## SrAuH3 [R3m, rhombohedral]
DFT (LDA) results
remark: doubtful: it relaxed to a cell whose proportions differ from the given one's by over 8%
VRH shear modulus G: 18.64 GPa
E_VRH: 48.68 GPa
elastic stiffness coefficient c11: 95.01 GPa
elastic stiffness coefficient c12: 35.10 GPa
elastic stiffness coefficient c13: 20.35 GPa

## Ni4GaGe3 [Im-3m, cubic]
PET-OMat-S (machine-learned potential) results
VRH shear modulus G: 11.53 GPa
E_VRH: 33.60 GPa
elastic stiffness coefficient c11: 144.7 GPa
elastic stiffness coefficient c12: 122.7 GPa
elastic stiffness coefficient c44: 11.92 GPa
Poisson's ratio ν_H in the Hill approximation: 0.457

## ordered Cs2CdSe1.5S0.5 [Cm, monoclinic]
DFT-PBEsol results
VRH shear modulus G: 6.48 GPa
E_VRH: 17.52 GPa
maximum phonon frequency at Γ (simulation cell): 245.9 1/cm
mixing enthalpy with respect to Ibam Cs2CdS2 and Ibam Cs2CdSe2: 1.545 meV per atom
Poisson's ratio ν_H in the Hill approximation: 0.351
aggregate compressional wave velocity V_P: 2.462 km/s

## YZrPt4Al2 [P-6m2, hexagonal]
PET-OMat-S (machine-learned potential) results
VRH shear modulus G: 53.76 GPa
E_VRH: 143.5 GPa
elastic stiffness coefficient c11: 228.1 GPa
elastic stiffness coefficient c12: 131.2 GPa
elastic stiffness coefficient c13: 90.44 GPa
elastic stiffness coefficient c33: 228.4 GPa

## rock-salt InP [Fm-3m]
PET-OMAD-S (machine-learned potential) results
VRH shear modulus G: 37.85 GPa
E_VRH: 98.11 GPa
elastic stiffness coefficient c11: 171.4 GPa
elastic stiffness coefficient c12: 34.64 GPa
elastic stiffness coefficient c44: 24.91 GPa
maximum phonon frequency at Γ (simulation cell): 265.4 1/cm
measured: InP (F-43m): shear modulus 34 GPa; InP (zincblende, F-43m): Young's modulus 93.8 GPa (isotropic polycrystal average)

## Cu7Ag [Fm-3m]
EAM (force field) results
VRH shear modulus G: 20.91 GPa
E_VRH: 59.07 GPa
elastic stiffness coefficient c11: 121.5 GPa
elastic stiffness coefficient c12: 108.6 GPa
elastic stiffness coefficient c44: 43.50 GPa
Poisson's ratio ν_H in the Hill approximation: 0.413

## Li2TlBiI4Br2 [P1, triclinic]
MACE-MPA-0+D3(BJ) (machine-learned potential) results
VRH shear modulus G: 6.61 GPa
E_VRH: 17.18 GPa
Poisson's ratio ν_H in the Hill approximation: 0.300
aggregate compressional wave velocity V_P: 2.154 km/s
polycrystalline transverse sound velocity: 1.150 km/s
Debye characteristic temperature from elastic data: 115.4 K

## Sc6Ga2C [Fm-3m, cubic]
DFT-r2SCAN results
VRH shear modulus G: 56.29 GPa
E_VRH: 136.7 GPa
elastic stiffness coefficient c11: 138.5 GPa
elastic stiffness coefficient c12: 50.40 GPa
elastic stiffness coefficient c44: 66.32 GPa
Poisson's ratio ν_H in the Hill approximation: 0.214

## Na3LuBrCl5 [P1]
PET-MAD-S 1.6 (machine-learned potential) results
VRH shear modulus G: 8.99 GPa
E_VRH: 23.66 GPa
Poisson's ratio ν_H in the Hill approximation: 0.315
aggregate compressional wave velocity V_P: 3.265 km/s
polycrystalline transverse sound velocity: 1.696 km/s
Debye characteristic temperature from elastic data: 189.3 K

## Nb2IrZn [P4/mmm, tetragonal]
SevenNet-0 (machine-learned potential) results
remark: doubtful: it relaxed to a cell whose proportions differ from the given one's by over 8%
VRH shear modulus G: 22.91 GPa
E_VRH: 65.53 GPa
elastic stiffness coefficient c11: 174.0 GPa
elastic stiffness coefficient c12: 149.4 GPa
elastic stiffness coefficient c13: 148.8 GPa
elastic stiffness coefficient c33: 171.4 GPa

## Rh2In2Sn [P-3m1, trigonal]
SevenNet-l3i5 (machine-learned potential) results
VRH shear modulus G: 25.07 GPa
E_VRH: 69.90 GPa
elastic stiffness coefficient c11: 139.2 GPa
elastic stiffness coefficient c12: 96.83 GPa
elastic stiffness coefficient c13: 88.89 GPa
elastic stiffness coefficient c33: 161.4 GPa

## ZrAgGa2 [P4/mmm]
SevenNet-l3i5 (machine-learned potential) results
VRH shear modulus G: 23.44 GPa
E_VRH: 64.88 GPa
elastic stiffness coefficient c11: 110.2 GPa
elastic stiffness coefficient c12: 76.73 GPa
elastic stiffness coefficient c13: 85.13 GPa
elastic stiffness coefficient c33: 131.9 GPa

## Al2Se5 [I4/m, tetragonal]
DFT (LDA) results
VRH shear modulus G: 25.43 GPa
E_VRH: 59.48 GPa
elastic stiffness coefficient c11: 63.59 GPa
elastic stiffness coefficient c12: -4.33 GPa
elastic stiffness coefficient c13: 16.52 GPa
elastic stiffness coefficient c33: 104.2 GPa

## ordered In0.75Ga0.25As0.75Sb0.25 [Pm, monoclinic]
PET-MAD-S 1.6 (machine-learned potential) results
VRH shear modulus G: 25.74 GPa
E_VRH: 66.43 GPa
Poisson's ratio ν_H in the Hill approximation: 0.290
hardness (Vickers, empirical estimate): 3.887 GPa
aggregate compressional wave velocity V_P: 3.970 km/s
polycrystalline transverse sound velocity: 2.158 km/s

## Y6Pd2LiAg3 [I4mm, tetragonal]
MACE-MPA-0 (machine-learned potential) results
VRH shear modulus G: 27.06 GPa
E_VRH: 70.56 GPa
maximum phonon frequency at Γ (simulation cell): 279.7 1/cm
mixing enthalpy with respect to P4/mmm Y3PdAg2 and P4/mmm Y3PdLi2: -7.392 meV per atom
Poisson's ratio ν_H in the Hill approximation: 0.304
aggregate compressional wave velocity V_P: 3.897 km/s

## CdHgZn3Te5 [R3m]
Stillinger-Weber (force field) results
VRH shear modulus G: 19.12 GPa
E_VRH: 50.77 GPa
elastic stiffness coefficient c11: 81.76 GPa
elastic stiffness coefficient c12: 38.47 GPa
elastic stiffness coefficient c13: 32.48 GPa
elastic stiffness coefficient c33: 73.04 GPa

## LiAgPb2Br6 [R3, rhombohedral]
MACE-MPA-0 (machine-learned potential) results
VRH shear modulus G: 5.39 GPa
E_VRH: 14.89 GPa
elastic stiffness coefficient c11: 29.83 GPa
elastic stiffness coefficient c12: 20.02 GPa
elastic stiffness coefficient c13: 15.93 GPa
elastic stiffness coefficient c33: 25.76 GPa

## K2CdSnS4 [C2, monoclinic]
SevenNet-l3i5 (machine-learned potential) results
VRH shear modulus G: 8.90 GPa
E_VRH: 23.33 GPa
Poisson's ratio ν_H in the Hill approximation: 0.311
aggregate compressional wave velocity V_P: 3.271 km/s
polycrystalline transverse sound velocity: 1.713 km/s
Debye characteristic temperature from elastic data: 183.7 K

## HgAlAsSe [R3m, rhombohedral]
DFT-PBEsol results
VRH shear modulus G: 25.28 GPa
E_VRH: 66.61 GPa
elastic stiffness coefficient c11: 94.72 GPa
elastic stiffness coefficient c12: 39.71 GPa
elastic stiffness coefficient c13: 40.61 GPa

## Zn7S4Te3 [R3m, rhombohedral]
PET-OMat-S (machine-learned potential) results
VRH shear modulus G: 26.10 GPa
E_VRH: 67.28 GPa
elastic stiffness coefficient c11: 91.60 GPa
elastic stiffness coefficient c12: 33.24 GPa
elastic stiffness coefficient c13: 30.62 GPa
elastic stiffness coefficient c33: 106.3 GPa

## ordered CuAl0.5Ga0.5SeTe [C2, monoclinic]
PET-OMAD-S (machine-learned potential) results
VRH shear modulus G: 24.98 GPa
E_VRH: 65.83 GPa
maximum phonon frequency at Γ (simulation cell): 323.0 1/cm
mixing enthalpy with respect to I212121 CuAlSeTe and I212121 CuGaSeTe: 0.724 meV per atom
Poisson's ratio ν_H in the Hill approximation: 0.318
aggregate compressional wave velocity V_P: 4.126 km/s

## AlB4N5 [Imm2, orthorhombic]
PET-OMat-S+D3(BJ) (machine-learned potential) results
VRH shear modulus G: 262.1 GPa
E_VRH: 617.6 GPa
Poisson's ratio ν_H in the Hill approximation: 0.178
hardness (Vickers, empirical estimate): 39.58 GPa
aggregate compressional wave velocity V_P: 13.85 km/s
polycrystalline transverse sound velocity: 8.669 km/s

## MgZn5Se4Te2 [P31m, trigonal]
PET-OMat-S+D3(BJ) (machine-learned potential) results
VRH shear modulus G: 21.84 GPa
E_VRH: 57.87 GPa
elastic stiffness coefficient c11: 86.72 GPa
elastic stiffness coefficient c12: 44.24 GPa
elastic stiffness coefficient c13: 32.63 GPa
elastic stiffness coefficient c33: 103.7 GPa

## In2BiSbSe4 [P2/m]
SOGGA results
VRH shear modulus G: 18.68 GPa
E_VRH: 49.06 GPa
Poisson's ratio ν_H in the Hill approximation: 0.313
aggregate compressional wave velocity V_P: 3.144 km/s
polycrystalline transverse sound velocity: 1.640 km/s
Debye characteristic temperature from elastic data: 184.0 K